First-principles data

formula & space group & theory & formation energy [eV/atom] \\
\hline
Nb₄VN₅ & P6̄m2 & GGA-PBEsol & -1.3 \\
ScRb₂KCl₆ & R3̄ & PET-OMat-S (machine-learned potential) & -2.2 \\